Crystal	Case	Theory	Result
aqueous [Ru(NH3)5(OH)]²⁺	octahedral, doublet	B3LYP-D4/C-PCM with no outer waters	shortest bond length from Ru to ammonia 2.125 Å; longest bond length from Ru to ammonia 2.148 Å; d(Ru–OH) 1.962 Å
[Ru(NH3)5(H2O)]3+ in water	octahedral, S = 1/2	B3LYP-D4/C-PCM with no outer waters	shortest bond length from Ru to ammonia 2.079 Å; longest bond length from Ru to ammonia 2.118 Å; d(Ru–OH2) 2.071 Å